Simulation summary

Crystal; Space group; Case; experiment; Theory; Remark; Result
Ga3In2As2Sb3; R3m, No. 160; (0001) in-plane biaxial strain of +0.8%; -; PBEsol; -; "energy relative to the unstrained cell 1.134 meV/atom; mean in-plane stress, positive in tension 0.851 GPa"
CaMnAs; P4/nmm; at 4.5 GPa; -; PET-OMat-S (machine-learned potential); -; "shear modulus (Hill average) 51.28 GPa; Young's modulus (Hill average) 128.6 GPa; elastic constant C11 151.5 GPa; elastic constant C12 67.59 GPa; elastic constant C13 58.96 GPa; elastic constant C33 116.7 GPa"
AgRb2F5; P4/mmm, No. 123; -0.5% [100] uniaxial strain; -; r2SCAN; -; "lattice constant c 4.358 Å; density 3.996 g/cm³; mean distance to the nearest neighbour 2.271 Å; shortest distance from Rb to its first shell of neighbours 2.977 Å; longest distance from Rb to its first shell of neighbours 3.038 Å; mean transverse strain 0.073 %"
germanium diselenide; I-42d, No. 122; (001) in-plane biaxial strain of +2.4%; unstrained GeSe2 (amorphous): optical gap = 2.2 eV (optical absorption); DD-r2SCANH; -; calculated band gap 3.03 eV
Ga5FeTa; P4/mmm, No. 123; -; -; PBEsol+DMFT; -; "largest lasting moment of a d shell in the paramagnet 0.228 μB; largest instantaneous moment of a d shell 1.681 μB; mass enhancement of the quasiparticles 1.160"
Al4Nb3; Immm, No. 71; -; -; SevenNet-0 (machine-learned potential); doubtful: it relaxed to a cell whose proportions differ from the given one's by over 8%; "shear modulus (Hill average) 17.21 GPa; Young's modulus (Hill average) 49.35 GPa; Poisson's ratio (Hill average) 0.434; longitudinal speed of sound in a polycrystal 5.208 km/s; transverse speed of sound in a polycrystal 1.776 km/s; elastic Debye temperature 234.7 K"
Pb3BeS4; P-43m, No. 215; -; -; r2SCAN; -; energy of formation -0.50 eV/atom
ordered Ti0.25Zr0.75O2; P-4m2, No. 115; -; -; PBEsol; -; "lowest optical phonon at the zone centre (negative if imaginary) -174.9 cm⁻¹; mean electronic relative permittivity 6.313; long-wavelength refractive index (mean over directions) 2.513; birefringence (extraordinary less ordinary index) -0.235"
Al3Au2IrHf3; P-62m, No. 189; -; -; HSE06; doubtful: it includes the strain energy of another functional's geometry; energy of formation -0.84 eV/atom
Cu2W3Ta; Cmmm, No. 65; -3% [010] uniaxial strain; -; PBEsol; -; "density of states within about 0.2 eV of the Fermi level 0.648 states/eV per atom; energy relative to the unstrained cell 10.61 meV/atom; uniaxial stress, positive in tension -7.386 GPa"
AlBa2P2; Cmc2_1, No. 36; -; -; PET-OMat-S (machine-learned potential); without LO-TO splitting; top optical phonon 395 cm-1
RbCsBrI; P4/mmm, No. 123; -2% [100] uniaxial strain; -; optB88-vdW; -; calculated band gap 3.72 eV
ZrK2Cs2Se4; C222, No. 21; -; -; PBEsol; -; mean electron mass 0.52 m_e
VMo2Nb3C2N4; Cm, No. 8; -; -; r2SCAN; -; "density 7.995 g/cm³; mean distance to the nearest neighbour 2.155 Å; lattice constant a 12.45 Å; lattice constant b 2.908 Å; lattice constant c 7.590 Å; β of the conventional cell 114.6 °"
HfNaK2OF5; I4mm, No. 107; -; -; HSE06; -; "density 4.061 g/cm³; mean distance to the nearest neighbour 2.212 Å; lattice constant a 6.042 Å; lattice constant c 8.751 Å; mean distance from the Hf site to its first shell of neighbours 1.853 Å"
BiGaKH; P3m1, No. 156; -; -; PBEsol; -; volume 25.4 Å³/atom